Rb2MoO3(SeO3) in Pnma, No. 62, at 300 kelvin by r²SCAN → median lifetime of the phonons responsible for heat conduction 1.8 ps
Ba2HgSb2 in Cmc21, No. 36 by r²SCAN+rVV10 → principal EFG component V_zz at the Hg site -9.94 ×10²¹ V/m², quadrupole asymmetry parameter for mercury 0.79, absolute value of eQV_zz/h at the mercury nucleus 93.0 MHz, Hg NQR frequency ν_NQR (highest line) 51.1 MHz
La4GeSb2 in I-42d, No. 122 by r²SCAN → paramagnetic Curie–Weiss temperature 133 K
Mo2Te3Se in P3m1, No. 156 by r²SCAN with spin–orbit coupling (remark: The undoped crystal's own electrons and holes change the coefficient by 10 μV/K or more up to 10¹⁸ per cm³ at 600 K and up to 10¹⁹ at 900 K, and the second set's often at heavier doping and lower temperature too. Those values, of which some even have their sign reversed, hang on the gap, and on giving electrons and holes the same relaxation time. r2SCAN usually makes a gap too narrow. HSE06 gives these bands a gap of 0.95 eV) → undoped electrical conductivity over relaxation time along the c axis at room temperature 4.4e-07 ×10¹⁸ per Ω m s, undoped electrical conductivity over relaxation time along the c axis at 900 K 0.054 ×10¹⁸ per Ω m s
Cu2AlBS4 in I-4, No. 82 by GW (G0W0 from r²SCAN) → theoretical E_g^dir 3.20 eV, theoretical band-gap energy (incl. SOC) 3.19 eV, theoretical smallest direct gap including spin–orbit coupling (SOC) 3.19 eV
HgCoCl4 in P-42c, No. 112 by r²SCAN+U+rVV10 → principal EFG component V_zz at the Hg site -2.85 ×10²¹ V/m², quadrupole asymmetry parameter for mercury 0.00, absolute value of eQV_zz/h at the mercury nucleus 26.7 MHz, Hg NQR frequency ν_NQR (highest line) 13.3 MHz
FeIr2Ge4 in C2/m, No. 12 by r²SCAN with spin–orbit coupling → magnetocrystalline anisotropy energy per unit volume 0.20 MJ/m³, E_MAE 0.15 meV per magnetic atom
NaCa4F10 in C2/m, No. 12 by r²SCAN shifted to the HSE06 gap → reciprocal dispersive power 4.7